transition-state theory on HSE06-D3(BJ)//r2SCAN+rVV10 gives the reaction O-[C4H12NSi]* + MoF6 → O-MoF5* + [C4H12NSi]F at a full inhibitor layer of bis(dimethylamino)dimethylsilane (bound by SiMe2(NMe2)2 + H* → SiC4H12N* + C2H7N; 2.1 per nm²) on amorphous SiO2 surface with an OH density of 4.1 nm⁻² (1.45 nm² cell, gas at 10 Pa) (remark: not checked against measurements; its electronic state is in doubt; one patch of a glass that a learned potential made; the slab has a lower form; with estimated vibrations) a log10 of the rate constant of the reaction from the adsorbed state in s⁻¹ (400 °C) of -6.1. transition-state theory on optB88-vdW//r2SCAN+rVV10 predicts that the reaction [C2H3O2]* + Zr(NMe2)4 → NMe2* + [C2H3O2]Zr(NMe2)3* (Zr(NMe2)4 = tetrakis(dimethylamido)zirconium) at a full inhibitor layer of acetic acid (bound by AcOH → C2H3O2* + ½ H2; 7.4 per nm²), less one molecule per cell, on bare W(110) (1.48 nm² cell, gas at 10 Pa) (remark: not checked against measurements; from a constrained structure, not a true saddle; with estimated vibrations) has a log10 of the rate constant of the reaction from the adsorbed state in s⁻¹ (250 °C) of -41.6. transition-state theory on optB88-vdW//r2SCAN+rVV10 gives the reaction Hf(NEtMe)4 → HfC12H32N4(H)* (in which the surface's O-H bond parts, with what it took from the surface in brackets; Hf(NEtMe)4 = tetrakis(ethylmethylamido)hafnium) at a full inhibitor layer of acetylacetone (enol) (bound by Hacac + OH* → C5H7O2* + H2O; 3.3 per nm²), less one molecule per cell, on amorphous HfO2 surface with an OH density of 6.7 nm⁻² (1.19 nm² cell, gas at 10 Pa) (remark: not checked against measurements; crowded by its periodic images; one patch of a glass that a learned potential made; with estimated vibrations) a log10 of the rate constant of the reaction from the adsorbed state in s⁻¹ (250 °C) of -1.1. transition-state theory on ωB97M-V//r2SCAN+rVV10 gives the reaction SiMe2Cl2 → SiC2H6Cl* + Cl* (SiMe2Cl2 = dichlorodimethylsilane) on a-Si3N4 surface bearing 4.3 NH2 groups and 4.3 NH groups per nm² (1.16 nm² cell, gas at 10 Pa) (remark: r2SCAN+rVV10 missed its lab check on sticking probabilities; its edge-sharing tetrahedra may be unusually reactive; one patch of a glass that a learned potential made; the slab has a lower form; with estimated vibrations) a log10 of the rate constant of the reaction from the adsorbed state in s⁻¹ (250 °C) of 3.8. transition-state theory on rev-vdW-DF2//r2SCAN+rVV10 predicts that the reaction OctSH → C8H17S* + H* (by S-H scission; OctSH = 1-octanethiol) on amorphous Al2O3 with 7.2 OH per nm² (2.22 nm² cell, gas at 10 Pa) (remark: this method missed its lab check on sticking probabilities; one patch of a glass that a learned potential made; the slab has a lower form; with estimated vibrations) has a log10 of the rate constant of the reaction from the adsorbed state in s⁻¹ (250 °C) of 6.7. transition-state theory on optB88-vdW//r2SCAN+rVV10 gives the reaction RuCpEt(CO)2 → C9H9O2Ru* + H* (by C-H scission; RuCpEt(CO)2 = dicarbonyl(cyclopentadienyl)(ethyl)ruthenium) at a full inhibitor layer of (dimethylamino)trimethylsilane (bound by SiMe3(NMe2) → SiC5H14N* + ½ H2; 1.9 per nm²) on bare Ru(0001) (1.57 nm² cell, gas at 10 Pa) (remark: not checked against measurements; an unconfirmed saddle; the inhibitors move aside, over an unknown barrier; with estimated vibrations) a log10 of the rate constant of the reaction from the adsorbed state in s⁻¹ (250 °C) of 3.3.